Calculated properties

K2HfTe2Cl [P6_3/mmc, no. 194] | r2SCAN+rVV10 | density: 5.09 g/cm³ | energy above competing phases: 50 meV/atom | cohesive energy: 3.91 eV/atom | states at Fermi level: 0.21 per eV per atom
CoB [Cmcm, no. 63] | r²SCAN | density: 7.58 g/cm³ | cohesive energy: 5.73 eV/atom | states at Fermi level: 0.299 per eV per atom [measured: CoB (orthorhombic, Pnma): density 7.25 g/cm³]
Sc3InO6 [Ia-3, no. 206] | r²SCAN | density: 4.70 g/cm³ | energy above competing phases: 21 meV/atom | cohesive energy: 6.49 eV/atom
CaY2S3 [P6_3/mmc, no. 194] | r²SCAN | density: 3.98 g/cm³ | energy above competing phases: 58 meV/atom | cohesive energy: 5.47 eV/atom | states at Fermi level: 0.27 per eV per atom
Ta2WRu [Fm-3m, no. 225] | r²SCAN | density: 16.56 g/cm³ | energy above competing phases: -17 meV/atom | cohesive energy: 7.87 eV/atom | states at Fermi level: 0.25 per eV per atom
layered LiNbO2 | r2SCAN+rVV10 | density: 5.80 g/cm³ | energy above competing phases: -123 meV/atom | cohesive energy: 6.16 eV/atom
Hf8Tl3PbC4 [Pmm2, no. 25] | r²SCAN | density: 13.40 g/cm³ | energy above competing phases: -11 meV/atom | cohesive energy: 6.39 eV/atom | states at Fermi level: 0.20 per eV per atom
Cu3Sn2Si3P6 [I-43m] | r²SCAN | density: 4.60 g/cm³ | cohesive energy: 3.89 eV/atom
CaCu4As2 [R-3m, no. 166] | r²SCAN | density: 6.65 g/cm³ | energy above competing phases: 15 meV/atom | states at Fermi level: 0.19 per eV per atom
SiTe2 [I4_1/acd, no. 142] | r²SCAN | density: 4.34 g/cm³ | energy above competing phases: 13 meV/atom | cohesive energy: 3.16 eV/atom [measured: SiTe2 (phase not stated): density 4.39 g/cm³]
YThB5 [P2_1/c, no. 14] | r²SCAN | density: 6.71 g/cm³ | energy above competing phases: 26 meV/atom | cohesive energy: 6.46 eV/atom | states at Fermi level: 0.18 per eV per atom
MgNi3O7 [R-3c] | r²SCAN | density: 4.56 g/cm³ | energy above competing phases: 45 meV/atom | cohesive energy: 4.48 eV/atom
PtAlO2 [R-3m, no. 166] | r²SCAN | density: 10.17 g/cm³ | energy above competing phases: -9 meV/atom | cohesive energy: 5.94 eV/atom | states at Fermi level: 0.12 per eV per atom
TaNb5InBi [Pmm2, no. 25] | GGA-PBEsol | density: 10.87 g/cm³ | energy above competing phases: 50 meV/atom | states at Fermi level: 1.45 per eV per atom
NiCd [P4/mmm] | r²SCAN | density: 9.70 g/cm³ | energy above competing phases: 101 meV/atom | cohesive energy: 2.77 eV/atom | states at Fermi level: 0.36 per eV per atom
LiNi4Be3 [Im-3m] | r²SCAN | density: 6.25 g/cm³ | energy above competing phases: 33 meV/atom | cohesive energy: 4.26 eV/atom | states at Fermi level: 0.17 per eV per atom